First-principles data

Within DFT (r2SCAN), an O atom (bonded to 2 Ga and 2 Zn; 2.75 Å from the defect) at an O vacancy holding two H (charge 0; as two H on metals; the missing O was bonded to 2 In, 1 Ga and 1 Zn; nearest metals Ga at 1.7 Å, Zn at 2.0 Å, In at 2.2 Å, In at 2.6 Å and Zn at 3.3 Å) in amorphous InGaZnO4 (cooled at 3 K/ps) (remark: not checked against measurements; a learned potential made the glass; with the core hole its sign may differ) is found to have an initial-state O 1s core-level shift (CLS) from the mean O binding energy in the defect-free film of 0.39 eV and an initial-state O 1s core-level binding energy shift relative to the same atom in the defect-free structure of -0.03 eV.